{"compound": "KBa4Sb3O", "space_group": "I4/mcm", "method": "r²SCAN+rVV10", "electrons per atom (filled shells, Sb 5p)": 4.5, "band centre from the valence band top (filled shells, Sb 5p) [eV]": -1.04, "electrons per atom (filled shells, O 2p)": 5.3, "band centre from the valence band top (filled shells, O 2p) [eV]": -2.66}
{"compound": "monoclinic Y3Rh7Ge4", "space_group": "C2/m, No. 12", "method": "r²SCAN", "electrons per atom (filled shells, Ge 4p)": 2.8, "band centre from the Fermi level (filled shells, Ge 4p) [eV]": -3.74}
{"compound": "monoclinic K3Pu2TiS6", "space_group": "C2/m, No. 12", "method": "r²SCAN", "electrons per atom (filled shells, K 3p)": 6.0, "band centre from the valence band top (filled shells, K 3p) [eV]": -14.55, "electrons per atom (filled shells, Pu 6d)": 2.0, "electrons per atom (filled shells, Pu 5f)": 5.3, "band centre from the valence band top (filled shells, Pu 5f) [eV]": -0.79, "electrons per atom (filled shells, Ti 3d)": 2.5}
{"compound": "trigonal Sn2Se3", "space_group": "P-3m1, No. 164", "method": "r²SCAN+rVV10", "electrons per atom (filled shells, Sn 5s)": 1.6, "band centre from the Fermi level (filled shells, Sn 5s) [eV]": -7.03, "electrons per atom (filled shells, Sn 5p)": 2.0, "electrons per atom (filled shells, Se 4p)": 4.4, "band centre from the Fermi level (filled shells, Se 4p) [eV]": -3.44}
{"compound": "monoclinic La2NiAg2", "space_group": "C2/m, No. 12", "method": "r²SCAN", "electrons per atom (filled shells, La 5d)": 2.3, "band centre from the Fermi level (filled shells, La 5d) [eV]": -1.91, "electrons per atom (filled shells, La 4f)": 0.2, "band centre from the Fermi level (filled shells, La 4f) [eV]": -1.79, "electrons per atom (filled shells, Ni 3d)": 8.9, "band centre from the Fermi level (filled shells, Ni 3d) [eV]": -1.71}
{"compound": "Y2FeCoSi4", "space_group": "Amm2", "method": "r²SCAN", "electrons per atom (filled shells, Si 3p)": 2.9, "band centre from the Fermi level (filled shells, Si 3p) [eV]": -3.64}
{"compound": "NiRh5In6", "space_group": "P2/m", "method": "r²SCAN", "electrons per atom (filled shells, Ni 3d)": 9.0, "band centre from the Fermi level (filled shells, Ni 3d) [eV]": -1.72, "electrons per atom (filled shells, Rh 4d)": 8.5, "band centre from the Fermi level (filled shells, Rh 4d) [eV]": -2.50, "electrons per atom (filled shells, In 5s)": 1.0, "band centre from the Fermi level (filled shells, In 5s) [eV]": -6.95}
{"compound": "tetragonal Ba2Mg3AlSn4", "space_group": "P-4m2, No. 115", "method": "r²SCAN", "electrons per atom (filled shells, Ba 5p)": 6.0, "band centre from the Fermi level (filled shells, Ba 5p) [eV]": -14.29, "electrons per atom (filled shells, Al 3p)": 2.2, "band centre from the Fermi level (filled shells, Al 3p) [eV]": -3.76, "electrons per atom (filled shells, Sn 5s)": 1.6, "band centre from the Fermi level (filled shells, Sn 5s) [eV]": -7.46}
{"compound": "monoclinic CsTl2RhF6", "space_group": "P21/c, No. 14", "method": "r²SCAN", "electrons per atom (filled shells, Rh 4d)": 7.1, "band centre from the valence band top (filled shells, Rh 4d) [eV]": -1.80, "electrons per atom (filled shells, F 2p)": 5.6, "band centre from the valence band top (filled shells, F 2p) [eV]": -4.18}
{"compound": "orthorhombic LiAlS2", "space_group": "Pna21, No. 33", "method": "r²SCAN", "electrons per atom (filled shells, Al 3p)": 1.6, "electrons per atom (filled shells, S 3p)": 5.0, "band centre from the valence band top (filled shells, S 3p) [eV]": -1.52}
{"compound": "monoclinic Y3Pt2Ga4", "space_group": "C2/m, No. 12", "method": "r²SCAN", "electrons per atom (filled shells, Ga 4p)": 2.3, "band centre from the Fermi level (filled shells, Ga 4p) [eV]": -2.72}
{"compound": "triclinic Mg2InWO6", "space_group": "P1, No. 1", "method": "r²SCAN+U", "electrons per atom (filled shells, O 2p)": 5.1, "band centre from the valence band top (filled shells, O 2p) [eV]": -4.19}